Computed values

pristine AlN(10-10), O atom (bonded to Mo, and to Al of the surface) of intact adsorbed MoO2Cl2, surface concentration Γ = 1.08 nm⁻² by r²SCAN ΔSCF on r²SCAN+rVV10 geometries (remark: not checked against measurements; partly dissociated, with a bond stretched by over 18%; at best metastable, as a reacted form is lower) → initial-state O 1s chemical shift referenced to Mo-bonded O in the free MoO2Cl2 molecule -0.74 eV
one Bi atom on a freestanding ML h-BN membrane with a tetra-vacancy (N site and its three nearest-neighbour sites empty), as-landed position, N_sheet = 68 with PBC by HSE06+rVV10 on r²SCAN+rVV10 geometries → highest occupied molecular orbital (HOMO) energy with respect to the vacuum on the atom's side of the sheet -6.22 eV, LUMO energy referenced to vacuum at the atom-bearing face -4.58 eV
cubic C (No. 227), under uniaxial tension along [211], all other stress components relaxed by r2SCAN (remark: not checked against measurements) → engineering tensile strain at peak stress 12.5 %
Si substituting for Ni at the Σ5 (210)[001] symmetric tilt grain boundary in NiAl with the CsCl structure, lowest-energy site, one solute atom per 0.73 nm² by r2SCAN → distance from the Si solute to the nearest Ni atom 2.27 Å, distance from the Si solute to the nearest Al atom 2.50 Å, Bader charge of the Si solute -0.94 e, V_Vor(Si solute) 12.6 Å3
adsorbed Si atom on Rh/Si-terminated RhSi(101) (MnP type), lowest-energy surface reconstruction found within the (1×1) cell by RPBE + transition-state theory with r²SCAN vibrations (remark: the same calculation in r2SCAN missed its lab check on pure metals' adatoms) → log10[D_d (cm²/s)] along [010] at T = 300 °C -5.1, log10 of the surface mass-transport diffusivity δD (cm³/s) at 100 °C along [010], stoichiometric crystal -26.6, log10 of the surface mass-transport diffusivity δD (cm³/s) at 300 °C along [010], stoichiometric crystal -20.7, log10 of the surface mass-transport diffusivity δD (cm³/s) at 400 °C along [010], stoichiometric crystal -19.0
gaseous MoO2I2, name: diiododioxomolybdenum by ωB97M-V//ωB97X-D3(BJ) → contribution of iodine 5p atomic orbitals to the molecular orbital that loses an electron on vertical ionization 96 %, rms radius of the orbital vacated by ionization without geometry relaxation 2.5 Å
free-standing (-111) slab of monoclinic (P21/c) HfO2 with 6 cation layers, bare, doped with 1 Y for Hf and 1 interstitial H per 44 Å² cell, dopants in the second cation layer by r²SCAN+rVV10 (remark: this method missed its lab check) → Y segregation energy relative to the slab centre (negative if favourable) 0.018 eV per Y
AlMe2Cl adsorbed on fluorinated monoclinic ZrO2(001), with 7.5 bridging F per nm², molecularly adsorbed at 0.93 per nm² by HSE06-D3//r²SCAN+rVV10 (remark: not checked against measurements; counts from the monomer, though the vapour can be largely dimers) → adsorption energy, defined as E(adsorbate/surface) − E(surface) − E(free adsorbate) -2.15 eV
Ti at the Σ3 (112)[1-10] symmetric tilt grain boundary in fcc Cu, one solute atom per 0.63 nm² by RPBE (remark: only its sign in r2SCAN was checked against measurements) → Rice-Wang strengthening energy per solute atom (positive = strengthening, negative = embrittling), solute left at its as-cleaved site 0.40 eV
aqueous HCN, singlet, protonated at C; ligand, in any protonation state: cyanide by B3LYP-D4/C-PCM with no outer waters → highest harmonic frequency 3389 cm⁻¹
O* on Ru(0001) with 5.9 pre-adsorbed I* per nm², lateral cell area: 1.02 nm² by rev-vdW-DF2 (remark: this method missed its lab check on clean surfaces) → formation energy relative to H2O(g) and H2(g) 0.00 eV, weakening of adsorption relative to the clean surface (positive if weaker) 0.64 eV
Se vacancy with added 2 H near the interface of amorphous HfO2 on monolayer WSe2, distance to interface 1 = 1.6 Å, in 1L-WSe2 by TASK (remark: one site in one model; one charge is only metastable; the same calculation in HSE06 missed its lab check) → E(-1/-2) − E_v, 1L-WSe2 1.61 eV, E(-2/-3) − E_v, 1L-WSe2 1.88 eV, E(-3/-4) − E_v, 1L-WSe2 2.44 eV
gaseous Si(SiH3)2, name: bis(silyl)silicon by r²SCAN-D4//ωB97X-D3(BJ) (remark: not checked against measurements) → vertical electron affinity (VEA) 2.01 eV, EA_adiab 2.30 eV, negative-ion vertical detachment energy 2.46 eV
Si3H8* + F* → SiH3SiH2SiH2* + HF* on the Si-terminated C49-TiSi2(021) surface (lattice parameters a < c < b) by rev-vdW-DF2 (remark: the surface itself rearranges; a lower path, on which other bonds change too, may exist; a much lower path may exist) → r(Si···H) of the scissile bond in the transition structure 1.91 Å, transition-state H–F distance for the bond being formed 1.13 Å, ν‡ (magnitude of the imaginary frequency, fixed slab) 679 cm⁻¹, q_ads(TS), net Bader charge -0.74 e, ZPE correction to the forward barrier -0.06 eV
non-crystalline SiO2 with 4.1 surface OH groups per square nanometer, reaction O-H* + RuO4 → O-RuO3(OH)* at a full inhibitor layer of methanesulfonic acid (bound by MeSO3H + OH* → CH3SO3* + H2O; 3.4 per nm²), less one molecule per cell,, slab cell with a surface area of 1.45 nm² by optB88-vdW//r²SCAN+rVV10 (remark: not checked against measurements; one patch of a glass that a learned potential made; the slab has a lower form) → E_TS − E(separated reactants) 0.76 eV, barrier height measured from the adsorbed state 1.43 eV, E_TS(inhibited) − E_TS(uninhibited), each at its best site 0.23 eV, ΔE_r for forming the adsorbed products from the non-interacting reactants 0.51 eV
gaseous SnMe2F, name: fluorodimethyltin by binary-encounter-Bethe (BEB) theory on Hartree-Fock orbitals with an ωB97M-V threshold (remark: not checked against measurements) → electron-impact ionization rate constant (Maxwellian EEDF, T_e = 2 eV) 3.8e-16 m³/s, electron-impact ionization rate constant (Maxwellian EEDF, T_e = 3 eV) 2.4e-15 m³/s, electron-impact ionization rate constant (Maxwellian EEDF, T_e = 5 eV) 1.4e-14 m³/s, electron-impact ionization rate constant (Maxwellian EEDF, T_e = 10 eV) 7e-14 m³/s
non-crystalline Al2O3 with 7.2 surface OH groups per square nanometer, reaction O-H* + HfCp2Me2 → O-Hf(C5H5)Me2* + CpH (HfCp2Me2 = bis(cyclopentadienyl)dimethylhafnium), slab cell with a surface area of 1.11 nm² by r²SCAN+rVV10 (remark: not checked against measurements; one patch of a glass that a learned potential made; the slab has a lower form) → ΔE_r for forming the adsorbed products from the non-interacting reactants -1.19 eV, reaction energy between isolated reactants and isolated products -0.46 eV, overall reaction energy, separated reactants to separated products (annealed surface) -0.63 eV, by-product desorption energy 0.73 eV
β-Si3N4, missing nitrogen atom, charge -3, on the N site with 3 Si at 1.73 to 1.74 Å, atom: Si with 3 N at 1.82 to 1.97 Å and 2 Si at 2.44 Å, 1.3 Å from the defect by r²SCAN ΔSCF (remark: such values missed their lab check; the frozen core may make Si's shifts 10 to 20% too large) → change in silicon 2p binding energy from its perfect-crystal value -3.86 eV, initial-state Si 2p binding-energy shift with respect to the pristine crystal -2.97 eV, screening contribution to the Si 2p binding-energy shift with respect to the pristine crystal -0.89 eV
bare CaO(100), reaction Ca* + AlCl3(g) → [1 Al in Ca's place, with 1 Cl adsorbed]* + CaCl2(g) at a top Ca atom (originally bonded to 5 O), 1.37 nm² cell by r²SCAN+rVV10 (remark: not checked against measurements) → conversion energy ΔE_conv -1.05 eV
dissociative attachment process e + TiCl4 → Cl + TiCl3⁻ in the gas phase by ωB97M-V//ωB97X-D3(BJ) (remark: not checked against measurements; unsure, as CCSD(T) disagrees) → 0 K thermochemical threshold energy 1.43 eV
pristine TiN(100) surface, reaction MoCl5 → MoCl4* + Cl* (dissociative adsorption), lateral cell area of 1.16 nm² by RPBE//r²SCAN+rVV10 (remark: not checked against measurements; its electronic state is in doubt) → adsorption energy before reaction (negative if bound) -3.86 eV
4H-SiC, oxygen interstitial, 4H structure, charge state 0, at the carbon site coordinated by 4 silicon atoms at 1.88 to 1.90 Å by r2SCAN (remark: such values missed their lab check; the frozen core may make Si's shifts 10 to 20% too large) → initial-state chemical shift of the silicon 2p binding energy for one atom 1.6 Å from the centre of the defect, referenced to the perfect lattice 0.06 eV, initial-state chemical shift of the silicon 2p binding energy for one atom 2.0 Å from the centre of the defect, referenced to the perfect lattice 0.08 eV, Si 2p binding-energy shift from the defect-free crystal in the initial-state approximation (average of 2 atoms 2.7 Å from the defect center) -0.24 eV, Si 2p binding-energy shift from the defect-free crystal in the initial-state approximation (average of 2 atoms 2.8 Å from the defect center) 0.03 eV, initial-state chemical shift of the silicon 2p binding energy for one atom 3.3 Å from the centre of the defect, referenced to the perfect lattice 0.10 eV, initial-state chemical shift of the silicon 2p binding energy for one atom 4.0 Å from the centre of the defect, referenced to the perfect lattice -0.23 eV
dissociative attachment process e + HfF(OH)3 → F + Hf(OH)3⁻ in the gas phase by PBE0-D3(BJ)//ωB97X-D3(BJ) (remark: not checked against measurements) → 0 K thermochemical threshold energy 6.34 eV
H-saturated Si(001)-(2×1) surface, reaction GaCH3(g) + H* → GaH(CH3)* (insertion in a surface bond) at a surface Ge atom next to Si, lateral cell size 2.36 nm² by r²SCAN+rVV10 → equilibrium length of the product's newly created Ga-Ge bond 2.40 Å, equilibrium length of the product's newly created Ga-H bond 1.56 Å